Crystal; Case; Method; Remark; Result
Al(CH3)2 adsorbed on the CH3-precovered Al-terminated θ-CuAl2(001) surface (6.8 CH3/nm²); lateral cell area: 1.46 nm²; rev-vdW-DF2; "the surface itself rearranges; the layer rearranges into a higher form than its reference, and a lower one may exist"; "net Bader charge of the adsorbate 0.14 e; work function change upon adsorption, ΔΦ -0.12 eV; maximum harmonic vibrational wavenumber of the adsorbate 3046 cm^-1"
one Rh atom on free-standing monolayer 1H-MoS2 with one S vacancy in the upper face, at 2% biaxial tension; at the transition state for passing through; r2SCAN+rVV10; -; "z coordinate relative to the sheet's mid-plane -0.66 Å; q_Bader(Rh) -0.05 e; Hirshfeld magnetic moment of Rh 0.11 Bohr magnetons; net spin magnetization 1 Bohr magnetons; minimum Rh–S distance 2.21 Å; minimum Rh–Mo distance 2.37 Å"
yttrium-doped wurtzite AlN (50% of cation sites); fully relaxed, one Al24Y24N48 SQS, uniform switching through the layered hexagonal (P6_3/mmc) structure; PBEsol; not checked against measurements; "ferroelectric switching energy barrier 113.0 meV per formula unit; ΔE between final and initial polarization states, E_final − E_initial, with dopants kept on their original sites 9.9 meV per formula unit"
Σ41 (910)[001] symmetric tilt grain boundary in fcc Cu; -; r²SCAN; this method missed its lab check; "grain boundary energy 0.757 J/m^2; areal excess volume 0.13 Å"
amorphous Ga-Zn mixed oxide with a molar Ga-to-Zn ratio of 2:1; "Ga atom (bonded to 4 O; 3.32 Å from the defect) at an O vacancy holding one H (charge +1; as H on metal; the missing O was bonded to 2 Ga and 2 Zn; nearest metals Ga at 1.8 Å, Zn at 2.1 Å, Ga at 2.4 Å, Zn at 2.6 Å and Ga at 3.4 Å)"; r²SCAN; "such values missed their lab check; a learned potential made the glass"; "⁷¹Ga C_Q 6.4 MHz; electric field gradient asymmetry parameter 0.61"
gas-phase dissociative electron attachment e⁻ + BH2(NHtBu) → BH(NHtBu)⁻ + H; -; PBE0-D3(BJ)//ωB97X-D3(BJ); not checked against measurements; thermodynamic threshold energy at 0 K 4.48 eV
amorphous TiO2 with 4.1 OH per nm²; "reaction C4H9S* + H2 → BuSH + H* at a full inhibitor layer of butanethiol (bound by BuSH + OH* → C4H9S* + H2O; 2.7 per nm²), 1.46 nm² cell"; rev-vdW-DF2//r2SCAN+rVV10; "r2SCAN+rVV10 missed its lab check on layers' densities and losses; one patch of a glass that a learned potential made"; "ΔE‡ (from the adsorbed state) 1.01 eV; transition-state level, with the zero of energy at the separated reactants 0.89 eV; reaction energy with the products still adsorbed, referenced to the separated reactants 0.76 eV; E(separated products) − E(separated reactants) 1.71 eV; desorption energy E_des of the gas-phase product 0.95 eV"
dried non-crystalline SiO2 featuring exposed, strained Si sites and free OH groups at an areal density of 1.4 nm⁻²; reaction SiH4 → SiH3* + H*, surface cell area 1.45 nm², p = 10 Pa; transition-state theory on ωB97M-V//r2SCAN+rVV10; "r2SCAN+rVV10 missed its lab check on sticking probabilities; one patch of a glass that a learned potential made; the product can fall back, so it assumes a further step that takes 1 s; the slab has a lower form; with estimated vibrations"; "log10(net TOF / s⁻¹) at 150 °C, without competing reactions -1.1; log10(net TOF / s⁻¹) at 250 °C, without competing reactions -0.6; log10(net TOF / s⁻¹) at 350 °C, without competing reactions -0.7; log10(net TOF / s⁻¹) at 450 °C, without competing reactions -2.1"
aqueous conversion of [In(C6H5O7)(H2O)3] (octahedral, singlet, ligand bound by 1 alcohol O and 2 carboxyl O, protonated at carboxyl O) to [In(C6H6O7)(OH)(H2O)2] (octahedral, singlet, ligand bound by 1 alcohol O and 2 carboxyl O, protonated at carboxyl O ×2); "balanced by liquid water; ligand, in any protonation state: citrate"; r2SCAN-D4/SMD//B3LYP-D4 with no outer waters; not checked against measurements; standard Gibbs energy difference (products − reactants) at 25 °C 17.4 kJ mol⁻¹
an isolated pair of neutral Kr and Lu atoms; lowest electronic state found, relative to the separate atoms; scalar-relativistic CCSD(T); not checked against measurements; "E_int at R = 0.6 Å 1593.7 eV; E_int at R = 0.7 Å 888.4 eV; E_int at R = 0.8 Å 531.6 eV; E_int at R = 0.9 Å 333.3 eV; E_int at R = 1 Å 214.3 eV; E_int at R = 1.1 Å 141.4 eV"
Si(110), with one H on each top Si atom; "etch step (*Si)SiF3 + H2O(g) → *SiH + SiF3(OH)(g) (H2O breaking the last Si-Si back bond; once the site has reacted with 2 HF), 1.25 nm² cell"; HSE06-D3(BJ)//r2SCAN+rVV10; its k-points omit Γ, so the gap may be too wide; "theoretical band gap of the thin slab before the reaction step, including surface states 2.50 eV; E_HOMO (slab, before reaction, vs. vacuum) -5.80 eV; vacuum-referenced lowest unoccupied eigenvalue of the slab prior to the step -3.30 eV"
a Ge dangling bond (backed by three Ge) near the interface of SiO2 on Ge(001); 0.7 Å into the Ge from interface 1, total charge 0, reaction: Ge• + HF → Ge-F + H; RPBE + transition-state theory with a kT/h prefactor; "one path at one site in one model; the released atom ends up bonded, not free; an end point may not be fully relaxed; not checked against measurements"; "log10(k_forward [s⁻¹]), ZPE included, at 125 °C -6.7; log10(k_forward [s⁻¹]), ZPE included, at 400 °C 1.5; log10 k_r (s⁻¹, ZPE-corrected, T = 125 °C) 1.0; log10 k_r (s⁻¹, ZPE-corrected, T = 400 °C) 6.1"
SiO2/Si0.75Ge0.25(001) interface with the Si0.75Ge0.25 strained to Si; Si dangling bond (backed by two Si and one Ge, a centre of the Pb family) near the interface, 0.9 Å into the Si0.75Ge0.25 from interface 1, total charge 0, reaction: Si-H → bare Si + H in a nearby bond; r2SCAN + transition-state theory with a kT/h prefactor; "one path at one site in one model; more than one step, with one saddle converged; the same calculation in HSE06 missed its lab check"; "log10(k_forward [s⁻¹]), ZPE included, at 125 °C -17.7; log10(k_forward [s⁻¹]), ZPE included, at 400 °C -5.0"
gas-phase protolysis Ir(EtCp)(cod) + N2H4 → Ir(NH2NH)(cod) + EtCpH; EtCpH: 1-ethylcyclopentadiene, cod: 1,5-cyclooctadiene; PW6B95-D3(BJ)//ωB97X-D3(BJ); "the same calculation in ωB97M-V missed its lab check on activation energies; the saddle lies below the separated products"; activation enthalpy at 298 K relative to the separated reactants on the singlet surface 129.4 kJ mol⁻¹
α-ThSi2-type lanthanum disilicide; -; RPBE; not checked against measurements; "Fermi surface area (both spin channels included) 22.7 Å⁻²; Fermi velocity averaged over the Fermi surface 6.65 ×10⁵ m/s; g(E_F), electronic density of states per atom at the Fermi level 0.533 states/(eV atom)"
sandwich of non-crystalline HfO2 between TiN(001) slabs (oxygen content raised by 5.2 atoms per nm²); "Ti atom (bonded to 5 N at 2.00 to 2.15 Å and 1 C at 2.15 Å; bonded to the added C; in the electrode's outer plane) at C on O's site (in the electrode's outer plane) in a stack"; r2SCAN ΔSCF; "atoms' shifts narrowly missed their lab check; one small model of the interface; the stack has a lower, rebuilt form; includes a wider rearrangement of the stack; atoms move off their sites"; Ti 2p core-level shift relative to the same atom in the defect-free structure -0.43 eV